DFT results

When the Mg-Ca pair (Mg_Al–Ca_Al) in wurtzite AlN (space group No. 186) (charge +1, spin 3/2, about Cs symmetry, nucleus: Al with 4 N at 1.86 to 1.90 Å, 5.24 Å from the atom with the most spin, mean of 2 alike) is calculated with r²SCAN on HSE06 geometries (remark: a state with opposed spins is lower; the ground state is unsure), the quadrupole coupling eQVzz/h of ²⁷Al is 5.49 MHz and the net spin on the atom (in its Voronoi cell) is -0.006 electrons.

When the Zr-Hf pair (Zr_Al–Hf_Al) in corundum (Al2O3) (charge -1, spin 1/2, about C1 symmetry, nucleus: Al with 6 O at 1.82 to 1.99 Å, 3.5 Å from the atom with the most spin) is calculated with PBEsol on HSE06 geometries, the quadrupole coupling eQVzz/h of ²⁷Al is -3.92 MHz and the net spin on the atom (in its Voronoi cell) is 0.007 electrons.